HSE06 hybrid DFT predicts that Tl4Cr2F2I3Cl3 [C2] (remark: doubtful: it includes the strain energy of another functional's geometry) has a ΔE_mix vs. Immm Tl2CrFCl3 and Immm Tl2CrFI3 of -9.740 meV atom⁻¹.